diamond cubic Si (Fd-3m), In on Si's site next to interstitial Fe, charge +1, spin 2, about Cs symmetry, nucleus: In with 4 Si at 2.50 to 2.65 Å and 1 Fe at 2.77 Å, part of the defect, 2.77 Å from the atom with the most spin by r2SCAN on HSE06 geometries (remark: the isotropic part lacks core polarization; in a test radical the isotropic part was over 25% off the all-electron value) → isotropic part of the ¹¹⁵In hyperfine interaction -8.20 MHz, ¹¹⁵In dipolar hyperfine coupling T (A∥ = A_iso + 2T) 15.3 MHz
O_i in low-density a-InGaZnO4 (ρ = 4.75 g/cm³), at a site where it rests at charge 0 as a peroxide ion, with O bonded to In at 2.17 Å, In at 2.25 Å, and O bonded to Zn at 2.09 Å, In at 2.16 Å by HSE06 hybrid DFT (remark: a learned potential made the glass; not checked against measurements, and a related check on crystals missed; a single hole may be bound too weakly; one site in one model; includes a lasting rearrangement of the glass) → (0/-) acceptor level below the conduction band 0.47 eV, (-/2-) double acceptor level below the conduction band 1.50 eV, (0/-) acceptor level above the valence band 2.29 eV, (-/2-) double acceptor level above the valence band 1.26 eV
β-WB by RPBE (remark: not checked against measurements) → areal ballistic conductance for transport normal to the (111) plane 1.05 ×10¹⁵ S/m², orientation-averaged ballistic conductance per unit area 1.05 ×10¹⁵ S/m²
disilazane adsorbed on α-cristobalite SiO2(101) with 4.9 single silanols per nm², coverage 0.61 per nm², intact by r2SCAN+rVV10 → E_def(surface) 0.20 eV, adsorbate contribution to the deformation energy 0.06 eV, adsorbate-surface interaction energy relative to the deformed fragments -0.90 eV, nonlocal dispersion contribution to the adsorption energy -0.22 eV
surface decomposition of CH3C(CH2)OH* to CH3C(CH)OH* + H* on the Al termination of RuAl(100) by harmonic transition-state theory on optB88-vdW//rev-vdW-DF2 (remark: the same calculation in rev-vdW-DF2 missed its lab check on barriers) → log10 of the forward rate constant in s⁻¹ at 200 °C -1.8, log10 of the forward rate constant in s⁻¹ at 300 °C 1.0, log10 of the forward rate constant in s⁻¹ at 400 °C 3.0, log10 of the reverse rate constant in s⁻¹ at 300 °C, per site at unit coverages 2.2, log10 of the probability of reaction per surface impingement from the gas at 300 °C -4.2
CO2 adsorption on chlorinated monoclinic HfO2(-111) bearing 2.3 μ1-Cl and 6.9 μ2-Cl per nm², coverage 0.76 per nm², intact by ωB97M-V//r2SCAN+rVV10 (remark: not checked against measurements) → E_ads (negative for stable adsorption) -0.25 eV
surface decomposition of AlH2* to AlH* + H* on the Al termination of Al3Ta(110) by harmonic transition-state theory on r2SCAN+rVV10//rev-vdW-DF2 (remark: the same calculation in rev-vdW-DF2 missed its lab check on barriers; the saddle has no imaginary mode on a rigid slab) → log10 of the forward rate constant in s⁻¹ at 200 °C 5.2, log10 of the forward rate constant in s⁻¹ at 300 °C 6.6, log10 of the forward rate constant in s⁻¹ at 400 °C 7.6
GaP (F-43m), Cd on Ga's site at the antiphase boundary on (110), after sliding sideways from the ideal structure, charge -1, relative to its site in the bulk by HSE06 on r2SCAN geometries (VASP) (remark: not checked against measurements; the reference site may not be converged) → site energy at 0.9 Å from the fault center with 3 P and 1 Ga neighbors 0.264 eV, segregation energy at a site with 4 phosphorus neighbours, 2.9 Å from the fault centre -0.163 eV
TiAl3 (I4/mmm), Fe on Ti's site by r2SCAN meta-GGA → Bader charge on Fe -0.75 e, Fe magnetic moment 2.31 μB, defect relaxation volume -6.2 Å^3, shortest Fe-Al interatomic distance 2.63 Å
gas-phase reaction MoOCl3 → MoCl3 + O by ωB97M(2)//PBE0-D3(BJ) (remark: not checked against measurements) → bond dissociation enthalpy at 298 K 612.1 kJ mol⁻¹
gaseous Ge(dmp)2, dmp: 3-dimethylaminopropyl by PBE0-D3(BJ) → permanent electric dipole moment 0.61 D, HOMO level -4.57 eV, calculated HOMO–LUMO gap 4.37 eV, zero-point vibrational energy 884.1 kJ mol⁻¹, standard molar entropy S°_m(298 K) 528 J/(mol K), harmonic wavenumber of the strongest infrared band 2986 1/cm
interstitial H in amorphous Ga-Zn-O with an Ga/Zn atomic ratio of 2/1, 168-atom sample no. 6 by DD-PBE0 (remark: a learned potential made the glass; not checked against measurements) → level depth E_C − ε(+1/-1) with each charge at its own most stable site (charge -1 limited to the hydride form) 0.23 eV, CTL (+1/-1) depth from the CBM, most stable site at each charge 0.36 eV
YAl3N4 (Cm), hydrogen at the nitrogen position (HN), an ordered alloy, on the 2a site with 2 Al + 2 Y neighbours at a mean 1.99 Å by DD-RSH-CAM → most positive stable charge state 2 e, lowest stable defect charge state 0.00 e
dissociation of adsorbed CH2CHCC into adsorbed CHCHCC and H on Cu(111) by harmonic transition-state theory on RPBE//rev-vdW-DF2 → log10 of the forward rate constant in s⁻¹ at 200 °C -4.4, log10 of the forward rate constant in s⁻¹ at 300 °C -1.6, log10 of the forward rate constant in s⁻¹ at 400 °C 0.5, log10 of the reverse rate constant in s⁻¹ at 300 °C, per site at unit coverages 7.2
HNEt2 adsorbed on hydroxylated anatase TiO2(001), with 4.7 terminal OH per nm², coverage 0.78 per nm², reacted: C4H12N (with H from the surface, unbound) by rev-vdW-DF2//r2SCAN+rVV10 (remark: not checked against measurements; the real surface's reconstruction is left out; other products may be lower) → energy change on reactive adsorption of the gas-phase molecule (negative if exothermic) -1.36 eV
amorphous Si3N4 with 4.3 NH2 and 4.3 NH per nm², carrying the product of Ru(dmbd)(CO)3 → Ru(dmbd)(CO)2* + CO, reaction Ru(dmbd)(CO)2* + H2 → Ru(dmbd)(CO)2(H2) (which leaves the surface), 1.16 nm² cell, gas at 10 Pa by transition-state theory on HSE06-D3(BJ)//r2SCAN+rVV10 (remark: not checked against measurements; its edge-sharing tetrahedra may be unusually reactive; one patch of a glass that a learned potential made; the slab has a lower form) → Arrhenius activation energy E_a with the adsorbed state as initial state, T = 250 °C 1.09 eV, log10 k_fwd (k_fwd in s⁻¹, adsorbed reactant) at 250 °C 2.7, log10 of the reverse rate constant in s⁻¹ at 250 °C 7.4, k_B T² d ln k_des/dT for the gaseous product at 250 °C 0.64 eV, log10(k_des/s⁻¹) of the gaseous product at 250 °C 11.5, log10 of the reactive sticking probability at 250 °C -10.4
amorphous oxide of In and Zn in the atomic ratio 1:1, Zn atom (bonded to 5 O at 1.95 to 2.16 Å), defect-free, quenched sample 3 by r2SCAN meta-GGA (remark: such values missed their lab check; a learned potential made the glass) → C_Q(⁶⁷Zn) 12.5 MHz, asymmetry parameter of the nuclear quadrupole interaction 0.43
gas-phase dissociative ionization e⁻ + nPr → C2H5⁺ + CH2 + 2 e⁻, parent molecule: propyl radical by r2SCAN-D4//ωB97X-D3(BJ) (remark: not checked against measurements) → 0 K thermochemical limit for the reaction 12.22 eV
hydroxylated ZrO2(-111) in the monoclinic phase, with 4.5 bridging OH/nm², reaction Hf(NMe2)4 → Hf(NMe2)3* + NMe2* (Hf(NMe2)4 = tetrakis(dimethylamido)hafnium), 1.33 nm² cell, gas at 10 Pa by transition-state theory on optB88-vdW//r2SCAN+rVV10 (remark: r2SCAN+rVV10 missed its lab check on sticking probabilities; includes a rearrangement of the surface; the product can fall back, so it assumes a further step that takes 1 s; with estimated vibrations) → log10(r_net / s⁻¹) per site at 150 °C, competing reactions neglected -3.3, log10(r_net / s⁻¹) per site at 250 °C, competing reactions neglected -2.6, log10(r_net / s⁻¹) per site at 350 °C, competing reactions neglected -2.6, log10(r_net / s⁻¹) per site at 450 °C, competing reactions neglected -5.0
HBr adsorbed on Mo/N-terminated β-Mo2N(001) by r2SCAN+rVV10//rev-vdW-DF2 (remark: the same calculation in rev-vdW-DF2 missed its lab check; some starts fell apart, so it may be short-lived) → adsorption energy (negative values indicate binding) -0.62 eV
layered hexagonal (held flat) GaN with Y on 33.3% of the cation sites, clamped to the wurtzite phase's (0001) plane at -3% biaxial strain, one quasi-random Ga32Y16N48 cell by r2SCAN+rVV10 (remark: the same calculation in HSE06 missed its lab check) → calculated E_g (counting any defect levels) 1.60 eV
a-In–Ga–Zn–O with cation ratio In:Ga:Zn = 1:1:4, Ga atom (bonded to 4 O at 1.79 to 1.87 Å), defect-free, quenched sample 1 by r2SCAN with semicore states (remark: such values missed their lab check; a learned potential made the glass) → ⁷¹Ga C_Q -14.7 MHz
m-ZrO2 (space group P21/c) with substitutional Al at 12.5% and Si at 6.25% of cation sites plus charge-compensating vacancies at 3.12% of O sites, stress-free, one quasi-random Zr26Al4Si2O62 cell by r2SCAN+rVV10 → mean q_B(Al) 2.59 e, mean q_B(Zr) 2.68 e, mean q_B(Si) 3.30 e, mean q_B(O) -1.40 e
H out-diffusion at the Si-terminated tetragonal MoSi2(112) surface, the most weakly bound atom of an adsorbed layer of 9.7 H atoms/nm² (8 per cell), with the others left on the surface, from its most stable site 2.15 to 4.3 Å deep to that up to 2.15 Å deep by r2SCAN+rVV10 on rescaled rev-vdW-DF2 geometries (remark: not checked against measurements; a lower minimum on the inner side makes the barrier from there higher) → overall electronic energy barrier (w/o ZPVE) 0.23 eV